First-principles data

BaSr2P2O8 (R-3m), biaxially strained by +3% in the (0001) plane by RPBE -> computed bandgap 5.2 eV
CSi2 (P-3m1) by GFN1-xTB (tight binding) (remark: doubtful: it relaxed to a cell whose proportions differ from the given one's by over 8%) -> volume per atom 15 Å³/atom
ordered Sb2S1.5Te1.5 (C2/m), biaxially strained by +1% in the (001) plane by r2SCAN+D3(BJ) -> volume per atom 30 Å³/atom
Pb2FeTaO6 (P4/mmm) by DFT-PBEsol (remark: not the ground state; without LO-TO splitting) -> highest Γ-point phonon frequency 662 1/cm
CoNi2Al3 (P4/mmm), +4.5% [100]/[001] shear strain by DFT-PBEsol -> density of states within about 0.2 eV of the Fermi energy 0.486 states/eV per atom, E_strained − E_unstrained 10.12 meV atom⁻¹, tangential stress 6.145 GPa
InGaScAlO6 (R3), ε_[0001] = -3%, uniaxial by MACE-MPA-0 (machine-learned potential) -> volume per atom 11 Å³/atom
zinc blende ZnO by DFT (LDA) -> bulk modulus B 158 GPa; vs experiment: ZnO (P63mc): bulk modulus 139.9 GPa (ultrasonics)
Zn6SSe5 (Cm) by vdW-DF-cx+U -> average electron effective mass 0.11 m_0
HfTiO4 (C2/m), +6.75% shear strain between [010] and [001] by DFT-PBEsol (remark: doubtful: the cells may differ in a second way, such as a distortion that only some of them made, so their differences needn't come from the stated change) -> computed bandgap 2.6 eV; vs experiment: HfTiO4 (orthorhombic, Pbcn): optical gap 3.42 eV (film, as deposited, indirect allowed transition, XPS Hf:Ti 0.48:0.52, optical absorption)
CaCu5-type lanthanum pentanickel by DFT-PBE -> net magnetic moment μ 0.2 Bohr magnetons per atom
HgSTe4 (Pmmn), 3 GPa by DFT-r2SCAN -> computed bandgap 0.0 eV
sphalerite zinc selenide by DFT-r2SCAN -> bulk modulus B 66 GPa; vs experiment: bulk modulus 62 GPa (zincblende, ultrasonic)